DFT results

TaHfInC (P-6m2)
functional: PET-MAD-S 1.6 (machine-learned potential)
energy of formation: -0.66 eV/atom

BaB2ZrO6 (R-3)
functional: DFT (PBEsol)
energy of formation: -3.00 eV/atom

HfRuGa5 (P4/mmm)
functional: r2SCAN meta-GGA
energy of formation: -0.40 eV/atom

ordered Mg0.75Hg0.25Te (P-43m)
functional: r2SCAN+D3(BJ)
energy of formation: -0.81 eV/atom

SrLiSb (P-6m2)
functional: AM05
energy of formation: -0.83 eV/atom

OsBiSb (Pmn2_1)
functional: r2SCAN meta-GGA
energy of formation: 0.14 eV/atom

InCuHfSe3 (Cmcm)
functional: TM
remark: doubtful: it includes the strain energy of another functional's geometry
energy of formation: -0.81 eV/atom

RuRh2In (Fm-3m)
functional: MS-PBEl
remark: doubtful: it includes the strain energy of another functional's geometry
energy of formation: 0.12 eV/atom